compound & space group & functional & remark & electron effective mass [electron masses] \\
\hline
Hf$_3$Sr$_2$S$_8$ & C2/m, #12 & DFT-PBEsol & doubtful & 0.64 \\
ScLiSe$_2$ & R$\bar{3}$m, #166 & DFT (LDA) & - & 0.54 \\
HgLiKS$_2$ & I$\bar{4}$m2, #119 & r2SCAN+rVV10 & - & 0.22 \\
AsVO$_4$ & I4$_1$/amd, #141 & DFT-r2SCAN & - & 0.74 \\